Calculated properties

* rocksalt MgS (space group Fm-3m, #225): revTPSS mean electron effective mass 0.35 electron masses